Compound, Space group, System, Method, Calculated band gap [eV]
ordered Hf₀.₅Ti₀.₅Nb₂Ga₃, #12, -, WC, 0.00
Ir₃Zn(100) surface, #139, thickness t = 3.8 Å, r2SCAN meta-GGA, 0.00